First-principles data

r²SCAN+D3(BJ) run on WMoS2Se2 (P-6m2) (remark: without LO-TO splitting) finished: maximum zone-center phonon frequency (no LO-TO splitting) = 463 1/cm
PBE+U run on CdZnO2 (P3m1, #156), under 20 GPa (remark: without LO-TO splitting) finished: maximum zone-center phonon frequency (no LO-TO splitting) = 652 1/cm
PBEsol run on Cd3ZnS4 (P-43m, #215), under +3% shear between [001] and [110] (remark: without LO-TO splitting) finished: maximum zone-center phonon frequency (no LO-TO splitting) = 298 1/cm
SevenNet-l3i5 (machine-learned potential) run on PdPt3Ge2Si2 (Pm, #6) (remark: without LO-TO splitting) finished: maximum zone-center phonon frequency (no LO-TO splitting) = 360 1/cm